Within r²SCAN+rVV10, HCOOH on fluorinated monoclinic HfO2(-111) with 18.3 F/nm² (molecular adsorption, coverage 0.76 nm⁻²) (remark: the surface is metastable, as it has a lower form; a bond of the surface opens) is found to have an energy cost of deforming the surface to its adsorbed geometry of 0.75 eV, an adsorbate preparation energy of 0.16 eV, an interaction energy of the strained adsorbate and surface in the distortion/interaction analysis of -2.20 eV, a non-local dispersion part of the adsorption energy of -0.25 eV, an adsorption ΔZPE of 0.07 eV and a maximum adsorbate vibrational wavenumber (harmonic approximation) of 3128 1/cm.
Within transition-state theory on r²SCAN+rVV10, the reaction aniline → C6H6N* + H* (by C-H scission) on pristine Cu(110) (in-plane cell area 1.08 nm², pressure of the gas 10 Pa) (remark: this method missed its lab check on sticking probabilities; with estimated vibrations) is found to have a log₁₀ of the Arrhenius prefactor for the surface reaction starting from the adsorbed state, in s⁻¹, at 250 °C of 13.1 and a log10(k/s⁻¹) from the adsorbed state at 250 °C of 1.6.
Within ωB97X-D3(BJ), the gas-phase reaction ScCl3 + HCOOH → Sc(HCOO)Cl2 + HCl is found to have a distance between the Sc and Cl atoms of the reacting bond in the first reactant of 2.27 Å, a MBO of the reacting Sc–Cl bond in reactant 1 of 1.09, a Hirshfeld atomic charge on scandium in reactant 1 of 0.70 e, a R_H–O (reacting bond in reactant 2) of 0.97 Å and a second-reactant Mayer bond order for the H–O bond that undergoes reaction of 0.95.
A surface Zr atom (bonded to 6 O, and to O of the adsorbate; 1.7 Å below the adsorbate-free surface's top heavy atom) beside reacted BuPO3H2 (split into C4H10O3P (on Zr) and H (on O)) on hydroxylated m-ZrO2(-111) at a bridging OH coverage of 4.5 nm⁻² (surface coverage 0.75 nm⁻²) was studied in r²SCAN ΔSCF on r²SCAN+rVV10 geometries (remark: its lab check passed, but had no case like this; other products may be lower; less sure for a transition metal in a compound), where its Zr 3d5/2 relative binding energy (substrate line set to zero) equals 0.11 eV, its Zr 3d5/2 initial-state shift vs. the substrate line equals 0.02 eV and its core-hole screening contribution to the Zr 3d5/2 BE shift relative to the substrate signal equals 0.09 eV.
A single O atom in the nickel vacancy (V_Ni), shifted away from the vacancy centre, in nickel monoaluminide (NiAl) (space group Pm-3m, No. 221) (CsCl-type structure, 108-site supercell) was studied in r2SCAN, where its intermediate principal value of the double-force tensor equals 0.3 eV and its maximum principal value of the elastic dipole Pij equals 2.2 eV.
A Zn atom (bonded to 4 O; 3.95 Å from the defect) at interstitial H (charge +1; as a hydroxyl; nearest metals Zn at 2.5 Å, In at 2.6 Å, In at 2.7 Å, In at 3.1 Å and Ga at 3.2 Å) in a-In–Ga–Zn–O with cation ratio In:Ga:Zn = 5:1:6 was studied in r2SCAN (remark: such values missed their lab check; a learned potential made the glass; the sign means little, as η is near 1), where its electric quadrupole interaction constant C_Q(⁶⁷Zn) equals 19.8 MHz and its asymmetry ηQ of the quadrupole coupling tensor equals 1.
Within B2GP-PLYP-D3(BJ)//ωB97X-D3(BJ), the gas-phase dissociative ionization e⁻ + SbCl3(NH3) → SbCl2(NH3)⁺ + Cl + 2 e⁻ (remark: not checked against measurements) is found to have a 0 K thermochemical threshold energy of 9.90 eV.
the cleavage of the Ga–N bond by H3PO4 in water for the GaCl2(H2O)-NH2 cluster model of GaN (1 M etchant, 3 more waters treated explicitly, bond from the metal to the incoming group forms first) was studied in ωB97M-V/C-PCM//B3LYP-D4 (remark: this method missed its lab check; the metal has fewer neighbors than in many solids, so may react far more easily than its film; the metal may hold too few waters; ωB97M-V's barriers on metals are below measured ones), where its Gibbs free energy barrier at 25 °C (largest rise from the reactants or any preceding minimum) equals 59.7 kJ mol⁻¹ and its log10 k (Eyring, per bond, k in s⁻¹, 25 °C, 1 M etchant) equals 2.3.
Within rev-vdW-DF2, the reaction acac* → CH3C(O)CHC(CH2)O* + H* on Sc/Si-terminated ScSi(010) (axes c < a < b) (acac: acetylacetonate) (remark: not checked against measurements; the program warned about an electronic state) is found to have a ΔrE for separately adsorbed species of -0.48 eV.
the electron-attachment-induced cleavage of vapor-phase WSCl into neutral WCl and the atomic sulfur anion was studied in CCSD(T)//ωB97X-D3(BJ) (remark: not checked against measurements), where its 0 K thermochemical threshold energy equals 3.55 eV.
Within rev-vdW-DF2, the (111) surface of iridium (Ir) (space group Fm-3m, No. 225) (remark: not checked against measurements) is found to have a γ_surf of 2.63 J/m2.
Heusler InZrCu2 (cell and coordinates from the r²SCAN meta-GGA) was studied in r²SCAN + Boltzmann transport with a constant relaxation time (remark: this method missed its lab check on Hall coefficients for a constant mean free path), where its normal Hall coefficient at 295 K (low field, negative for n-type conduction) equals -2.42 ×10⁻¹⁰ m³/C.